Simulation summary

Calculations on the reaction H(g) + H* → H2(g) (abstraction by a radical) at a surface Ga atom on H-terminated GaN(0001) (θ_H = 0.75 ML, cell area 1.05 nm²) with r2SCAN+rVV10 (remark: this method missed its lab check on barriers; no saddle was found) yield an activation barrier (from the start of the path) of 0.00 eV and an overall barrier (largest rise from any state to a later one, desorption included) of 0.24 eV.
With optB88-vdW//r2SCAN+rVV10, we obtain for the reaction C5H7O2* + H* → Hacac at a full inhibitor layer of acetylacetone (enol) (bound by Hacac + NH2* → C5H7O2* + NH3; 3.4 per nm²) on a-Si3N4 with 4.3 NH2/nm² and 4.3 NH/nm² (1.16 nm² periodic slab model) (remark: r2SCAN+rVV10 missed its lab check on layers' densities and losses; a higher saddle may lie on the way; from a constrained structure, not a true saddle; its edge-sharing tetrahedra may be unusually reactive; one patch of a glass that a learned potential made; the slab has a lower form) an activation barrier of 3.76 eV.
Calculations on the etch step (*Si)SiH2Cl + HF(g) + H2O(g) → *SiH + H2O(g) + SiH2ClF(g) (HF breaking the last Si-Si back bond, with H2O as the proton's relay) on H-covered Si(111) with one adatom bound to each topmost Si (lateral cell size: 1.15 nm²) with RPBE//r2SCAN+rVV10 (remark: r2SCAN+rVV10 missed its lab check on barriers) yield an activation barrier (from the adsorbed state) of 1.24 eV, a transition-state energy (relative to the separated reactants) of 0.91 eV, a reverse barrier (from the adsorbed products) of 1.99 eV and an overall barrier (largest rise from any state to a later one, desorption included) of 1.32 eV.
Calculations on the reaction SiCl2(g) + Cl* → SiCl3* (insertion in a surface bond) at a surface Si atom on Cl-covered Si(001)-2×1, with one Ge atom just under the site (2.36 nm² cell) with rev-vdW-DF2//r2SCAN+rVV10 (remark: not checked against measurements) yield an activation barrier (from the adsorbed state) of 0.36 eV, a transition-state energy (relative to the separated reactants) of 0.11 eV, a reverse barrier of 1.43 eV and an overall barrier (largest rise from any state to a later one) of 0.36 eV.
Calculations on the reaction C4H11O3Si* + H* → Si(nBu)(OH)3 at a full inhibitor layer of butyltrihydroxysilane (bound by Si(nBu)(OH)3 + H* → SiC4H11O2* + H2O; 2.8 per nm²) on amorphous SiO2 surface with an OH density of 4.1 nm⁻² (1.45 nm² periodic slab model) with HSE06-D3(BJ)//r2SCAN+rVV10 (remark: r2SCAN+rVV10 missed its lab check on layers' densities and losses; a higher saddle may lie on the way; one patch of a glass that a learned potential made; the saddle covers only part of the step; the slab has a lower form) yield an activation barrier of 1.88 eV.
Calculations on the ligand transfer F* + SiHCl(CH3)2 → Cl* + SiHF(CH3)2, which hands Cl to a top Y atom (originally bonded to 8 F) on YF3(010) (1.66 nm² cell) with ωB97M-V//r2SCAN+rVV10 (remark: r2SCAN+rVV10 missed its lab check on barriers) yield an activation barrier (from the adsorbed state) of 0.77 eV, a transition-state energy (relative to the separated reactants) of 0.14 eV, a reverse barrier (from the adsorbed products) of 1.23 eV and an overall barrier (largest rise from any state to a later one, desorption included) of 0.80 eV.
Calculations on the reaction MoOCl4 → MoOCl3* + Cl* on bare (111) face of copper (0.88 nm² periodic slab model) with optB88-vdW//r2SCAN+rVV10 (remark: r2SCAN+rVV10 missed its lab check on barriers) yield an activation barrier (from the adsorbed state) of 0.35 eV and a transition-state energy (relative to the separated reactants) of -1.90 eV.
Calculations on the reaction Mo(MeCp)(CO)2(NO) → O* + C8H7MoNO2* (Mo(MeCp)(CO)2(NO) = dicarbonyl(methylcyclopentadienyl)(nitrosyl)molybdenum) on bare (0001) face of cobalt (0.84 nm² periodic slab model) with rev-vdW-DF2//r2SCAN+rVV10 (remark: r2SCAN+rVV10 missed its lab check on barriers; other bonds change too) yield an activation barrier (from the adsorbed state) of 0.61 eV and a transition-state energy (relative to the separated reactants) of -2.47 eV.
Calculations on the ligand transfer O* + SOCl2 → O-SOCl* + Cl*, which hands Cl to a top Cu atom (originally bonded to 1 O) on bare Cu2O(111) (1.24 nm² cell) with RPBE//r2SCAN+rVV10 (remark: not checked against measurements; a higher saddle may lie on the way; a lower path may exist; its electronic state is in doubt; the path was followed in a higher electronic state; the saddle covers only a later part of the step; the saddle may be that of another motion) yield an activation barrier (from the start of the path) of 0.54 eV.
With optB88-vdW//r2SCAN+rVV10, we obtain for the reaction MoO2(acac)2 → MoO2(acac)* + acac* (MoO2(acac)2 = bis(acetylacetonato)dioxomolybdenum) on a-WO3 with 4.1 OH/nm² (W native oxide model) (1.46 nm² periodic slab model) (remark: r2SCAN+rVV10 missed its lab check on barriers; from a constrained structure, not a true saddle; one patch of a glass that a learned potential made) an activation barrier (from the adsorbed state) of 1.69 eV and a transition-state energy (relative to the separated reactants) of 0.01 eV.
Calculations on the reaction GeCl2(g) + H* → GeHCl2* (insertion in a surface bond) at a surface Ge atom on Ge(110):H (1.36 nm² simulation cell) with ωB97M-V//r2SCAN+rVV10 with a CCSD(T) cluster correction (remark: not checked against measurements) yield an activation barrier (from the adsorbed state) of 1.26 eV, a transition-state energy (relative to the separated reactants) of 0.78 eV and a reverse barrier of 1.87 eV.
Calculations on the reaction O-H* + PH3 → O-PH2* + H2 on amorphous Si2N2O slab bearing NH2 (1.7 nm⁻²), OH (3.4 nm⁻²) and NH (3.4 nm⁻²) (1.18 nm² periodic slab model) with rev-vdW-DF2//r2SCAN+rVV10 (remark: r2SCAN+rVV10 missed its lab check on barriers; its edge-sharing tetrahedra may be unusually reactive; one patch of a glass that a learned potential made; the slab has a lower form) yield an activation barrier (from the adsorbed state) of 2.52 eV and a transition-state energy (relative to the separated reactants) of 2.22 eV.
Calculations on the reaction [C6H17N2Si]* + Mo(C6H6)2 → [C6H17N2Si]Mo(C6H6)* + C6H6 at a full inhibitor layer of bis(dimethylamino)dimethylsilane (bound by SiMe2(NMe2)2 → SiC6H17N2* + ½ H2; 2.0 per nm²) on bare (110) face of molybdenum (1.54 nm² periodic slab model) with r2SCAN+rVV10 (remark: not checked against measurements; a spectator ligand has slipped on or left its metal; from a constrained structure, not a true saddle) yield an activation barrier (from the adsorbed state) of 2.63 eV.
With r2SCAN+rVV10, we obtain for the reaction C6H13S* → C6H13* + S* at a full inhibitor layer of hexanethiol (bound by HexSH → C6H13S* + ½ H2; 6.1 per nm²) on bare (110) face of tungsten (1.48 nm² periodic slab model) (remark: this method missed its lab check on layers' densities and losses; the reference surface relaxed to a lower form) an activation barrier of 0.51 eV.
With RPBE//r2SCAN+rVV10, we obtain for the reaction BuSH → SBu* + H* (by S-H scission; BuSH = butanethiol) on pristine (100) surface of TiC (1.21 nm² periodic slab model) (remark: r2SCAN+rVV10 missed its lab check on barriers) an activation barrier (from the adsorbed state) of 0.41 eV and a transition-state energy (relative to the separated reactants) of 0.51 eV.
Calculations on the reaction B (adatom) + Si (top layer) → B (top layer) + Si (adatom) (an adatom's exchange into the top layer) on bare Si0.5Ge0.5(001)-2×1 surface, epitaxially strained to silicon (−2.0%) (2.36 nm² simulation cell) with r2SCAN+rVV10 (remark: not checked against measurements; one random arrangement of the alloy) yield an activation barrier of 0.93 eV and a reverse barrier of 1.29 eV.
With HSE06-D3(BJ)//r2SCAN+rVV10, we obtain for the ligand transfer F* + AlH(CH3)2 → H* + AlF(CH3)2, which hands H to a top Hf atom (originally bonded to 5 F and 1 O) on amorphous HfO2 with 6.7 F per nm² (1.19 nm² cell) (remark: r2SCAN+rVV10 missed its lab check on barriers; a higher saddle may lie on the way; a lower path may exist; one patch of a glass that a learned potential made; the barrier may be largely the molecule's release from another site; the surface is metastable, as it has a lower form) an activation barrier (from the adsorbed state) of 1.41 eV, a transition-state energy (relative to the separated reactants) of -0.71 eV, a reverse barrier (from the adsorbed products) of 0.76 eV and an overall barrier (largest rise from any state to a later one, desorption included) of 2.34 eV.
With RPBE//r2SCAN+rVV10, we obtain for the reaction Te (adatom) + As (top layer) → Te (top layer) + As (adatom) (an adatom's exchange into the top layer) on clean AlAs (110) (1.36 nm² simulation cell) (remark: not checked against measurements; a spin crossing wasn't calculated; its electronic state is in doubt) an activation barrier of 1.15 eV and a reverse barrier of 1.13 eV.
With r2SCAN+rVV10, we obtain for the reaction C5H7O2* + H2 → Hacac + H* at a full inhibitor layer of acetylacetone (enol) (bound by Hacac + OH* → C5H7O2* + H2O; 3.0 per nm²) on hydroxylated monoclinic ZrO2(-111) facet bearing 4.5 bridging OH groups per square nanometer (1.33 nm² periodic slab model) (remark: this method missed its lab check on layers' densities and losses) an activation barrier (from the adsorbed state) of 2.27 eV, a transition-state energy (relative to the separated reactants) of 2.19 eV, a reaction energy (from the separated reactants to the adsorbed products) of 1.94 eV, a reaction energy (from the separated reactants to the separated products) of 2.74 eV and a desorption energy of the gaseous product of 0.80 eV.
With rev-vdW-DF2//r2SCAN+rVV10, we obtain for the reaction H2(g) → H* + H* (dissociative adsorption; H goes to the Al adatom and H to the N rest atom) at an adatom and the nearest rest atom (bare Al and bare N) on 2×2 Al adatom structure of clean AlN(000-1) (1.00 nm² simulation cell) (remark: r2SCAN+rVV10 missed its lab check on barriers) an activation barrier (from the adsorbed state) of 0.31 eV, a transition-state energy (relative to the separated reactants) of 0.19 eV and a reverse barrier of 2.59 eV.
With r2SCAN+rVV10, we obtain for the etch step HF(g) → F (on 1 Si) + H (on 1 Si) (HF breaking its H-F bond) on pristine NiSi(010) (Pnma, b < a, c) (in-plane supercell area: 1.13 nm2) (remark: not checked against measurements; no saddle was found; the barrier from the intact adsorbed state is unknown; the surface is metastable, as it has a lower form) an activation barrier (from the start of the path) of 0.00 eV.
With rev-vdW-DF2//r2SCAN+rVV10, we obtain for the reaction CBr4(g) → CBr3* + Br* (dissociative adsorption; CBr3 goes to the As atom and Br to the Ga atom) at two bonded surface atoms (bare Ga and bare As) on clean cation-polar (A) GaAs(111)-2×2 surface (1.66 nm² simulation cell) (remark: r2SCAN+rVV10 missed its lab check on barriers) an activation barrier (from the adsorbed state) of 0.21 eV, a transition-state energy (relative to the separated reactants) of -0.32 eV and an overall barrier (largest rise from any state to a later one) of 0.21 eV.
Calculations on the ligand transfer F* + AlCl(CH3)2 → Cl* + AlF(CH3)2, which hands Cl to a top La atom (originally bonded to 9 F) on LaF3 surface with (0001) orientation (in-plane supercell area: 1.33 nm2) with rev-vdW-DF2//r2SCAN+rVV10 (remark: r2SCAN+rVV10 missed its lab check on barriers; a higher saddle may lie on the way; a lower path may exist; the saddle may be that of another motion) yield an activation barrier (from the adsorbed state) of 0.47 eV, a transition-state energy (relative to the separated reactants) of -1.15 eV, a reverse barrier (from the adsorbed products) of 1.00 eV and an overall barrier (largest rise from any state to a later one, desorption included) of 1.81 eV.